Simulation summary

w-AlN, Zn-on-Al substitution paired with a Zr-on-Al substitution, charge 0, atom: Zr with 4 N at 2.01 to 2.05 Å, part of the defect by PBEsol ΔSCF on r2SCAN geometries (remark: such values missed their lab check, which had only other elements) => Zr 3d core-level shift with respect to Zr_Al in the +1 charge state -0.65 eV
wurtzite GaN [P63mc], F on N's site next to Mn on Ga's site, charge -1, spin 5/2, about C1 symmetry, nucleus: Ga with 3 N at 2.00 to 2.06 Å, 3.08 Å from the atom with the most spin by r2SCAN on HSE06 geometries (remark: the isotropic part lacks core polarization; in a test radical the isotropic part was over 25% off the all-electron value) => A_iso(⁶⁹Ga) -9.94 MHz, ⁶⁹Ga anisotropic hyperfine parameter b (A∥ = a + 2b) 0.94 MHz
antiferrodistortive SrTiO3, Sr vacancy defect, net magnetization 1 μB (q = -1), 0 μB (q = -2) by HSE06 (remark: one charge is never the lowest (negative U); depends on the cell's size; may include a distortion of the host itself; such values missed their lab check) => effective phonon energy ħΩ in charge state -1, along the -1/-2 configuration coordinate 19 meV, Franck–Condon relaxation energy in charge state -2 after a vertical transition from charge state -1 1.40 eV, Huang–Rhys factor S for relaxation in charge state -2 from the geometry of charge state -1 56, effective phonon energy ħΩ in charge state -2, along the -1/-2 configuration coordinate 21 meV, 0 K emission peak width (FWHM) for capture of a CBM electron by the -1 charge state 0.50 eV
cubic RuAl [Pm-3m, No. 221], random vacancies on the Al sublattice, 24% Al-site defects, equivalent to 11.8 in every 100 lattice sites, spins initialized ferromagnetically by PBEsol (remark: relaxed without spin) => site-averaged absolute magnetic moment 0.00 μ_B, largest absolute magnetic moment on any atom 0.01 μ_B
MoO2Cl2 + GeH2 → MoO2(GeH2Cl)Cl (insertion, gas phase) by transition-state theory with Eckart tunneling on PW6B95-D3(BJ)//ωB97X-D3(BJ) (remark: the same calculation in ωB97M-V missed its lab check on rates; in ωB97M-V at 300 °C it's limited by collisions, so only an upper bound; overstated, as the saddle lies below the reactants; may be far slower at low pressure) => log10 of the high-pressure-limit rate constant (cm³ molecule⁻¹ s⁻¹) at 100 °C -9.5, log10 of the high-pressure-limit rate constant (cm³ molecule⁻¹ s⁻¹) at 200 °C -9.5, log10 of the high-pressure-limit rate constant (cm³ molecule⁻¹ s⁻¹) at 300 °C -9.4, log10 of the high-pressure-limit rate constant (cm³ molecule⁻¹ s⁻¹) at 400 °C -9.4
clean GaP(001)-2×4 with mixed dimers, reaction Sb(CH3)3(g) → Sb(CH3)2* + CH3* (dissociative adsorption; Sb(CH3)2 goes to the P atom and CH3 to the Ga atom) at the two atoms of one dimer (bare Ga and bare P), 2.36 nm² cell by r2SCAN+rVV10 (remark: charges from the smooth valence density) => transition-state Bader charge of the reacting gallium atom 0.27 e, transition-state Bader charge of the reacting phosphorus atom -0.77 e, transition-state Bader charge of the reacting antimony atom 1.07 e, transition-state Bader charge of the reacting carbon atom -0.37 e
gaseous Mo(OH)3Cl by ωB97M-V//ωB97X-D3(BJ) => lowest-energy spin multiplicity 3
HfO2 [Pca21], N on O's site next to interstitial H, charge +2, at a 3-fold site of O, C1 symmetry, atom: the defect's N, with 1 H, 1 O and 2 Hf as neighbours by r2SCAN => largest wavenumber from the one-atom partial Hessian (rest of the lattice frozen) 986 1/cm, Einstein-oscillator wavenumber ν̃_E for one atom vibrating along its second-stiffest axis in an otherwise rigid lattice 730 1/cm, lowest principal Einstein frequency of the atom with the rest of the lattice held fixed 612 1/cm
amorphous In-Zn oxide (In:Zn = 1:2), O atom (bonded to 4 Zn; 3.13 Å from the defect) at an O vacancy holding one H (charge +1; as H on metal; the missing O was bonded to 1 In and 3 Zn; nearest metals Zn at 1.7 Å, In at 1.9 Å, Zn at 2.2 Å, Zn at 2.7 Å and In at 3.3 Å) by r2SCAN (remark: such values missed their lab check; a learned potential made the glass; the sign means little, as η is near 1) => C_Q (e²qQ/h) of ¹⁷O 2.42 MHz, electric field gradient asymmetry parameter 0.94
a-In–Ga–Zn–O with cation ratio In:Ga:Zn = 2:1:2, O atom (bonded to 1 In, 1 Ga and 2 Zn; 2.83 Å from the defect) at an O vacancy holding one H (charge -1; as H on metal; the missing O was bonded to 1 In, 1 Ga and 1 Zn; nearest metals Ga at 1.5 Å, Zn at 1.9 Å, In at 2.0 Å, Zn at 3.4 Å and Zn at 3.7 Å) by HSE06 on r2SCAN geometries (remark: such values missed their lab check; a learned potential made the glass; it may ionize in a larger cell; metals trap two of the electrons, and in HSE06 such forms are almost never as stable as charge +1) => C_Q (e²qQ/h) of ¹⁷O 1.74 MHz
Al(C2H5)3* on Al/Ir-terminated IrAl(110) precovered with 3.9 C2H5/nm², surface cell area 1.02 nm² by RPBE//rev-vdW-DF2 (remark: the same calculation in rev-vdW-DF2 missed its lab check on clean surfaces; an adsorbed state may be short-lived; it may split as it lands) => binding energy to the surface (negative if bound) 1.39 eV
Pca2₁ HfO2 with Ca on 6.25% and Ta on 12.5% of the cation sites, cell relaxed to zero stress, single Hf26Ta4Ca2O64 SQS, all units switched together via the tetragonal structure by r2SCAN+rVV10 (remark: this method missed its lab check; real films switch at far lower fields) => forward intrinsic coercive field (maximum-slope estimate from the switching path) 13.7 MV/cm, backward intrinsic coercive field (maximum-slope estimate from the switching path) 17.1 MV/cm